DFT results

Ir2ZnAl (space group Fm-3m), (110) surface, 12.7 Å film
functional: r2SCAN+SOC
surface energy: 2.3 J m⁻²

CoPt2(001) (space group No. 63), 3.8 Å film
functional: SevenNet-l3i5 (machine-learned potential)
surface energy: 1.9 J m⁻²

BaCaSb(100) (space group No. 129), 4.9 Å film
functional: PBEsol
surface energy: 0.4 J m⁻²

Ca6AuAg(100) (space group No. 139), 13.0 Å film
functional: PBEsol
surface energy: 0.6 J m⁻²

Rb2PoCl6(101) (space group No. 87), 6.0 Å film
functional: LDA
remark: doubtful: it includes the strain energy of another functional's geometry
surface energy: 0.1 J m⁻²

ordered InP0.5Sb0.5(010) (space group No. 8), 10.9 Å film
functional: LDA
remark: doubtful: it includes the strain energy of another functional's geometry
surface energy: 0.6 J m⁻²

La2PdAs(001) (space group No. 63), 4.4 Å film
functional: HSEsol
remark: doubtful: it includes the strain energy of another functional's geometry
surface energy: 1.1 J m⁻²

Sc4Au2CuGa (space group R-3m), (11-20) surface, 4.7 Å film
functional: r²SCAN
surface energy: 1.2 J m⁻²

Co3Ag2Al(100) (space group No. 12), 4.1 Å film
functional: WC
remark: doubtful: it includes the strain energy of another functional's geometry
surface energy: 2.1 J m⁻²

NbPtPd4(100) (space group No. 65), 5.9 Å film
functional: PBEsol
surface energy: 2.3 J m⁻²

HfTi2Al2(100) (space group No. 127), 11.1 Å film
functional: r2SCAN+SOC
remark: doubtful: it includes the strain energy of another functional's geometry
surface energy: 2.1 J m⁻²

Sc3GeTe2(001) (space group No. 70), 18.0 Å film
functional: r2SCAN+SOC
remark: doubtful: it includes the strain energy of another functional's geometry
surface energy: 1.4 J m⁻²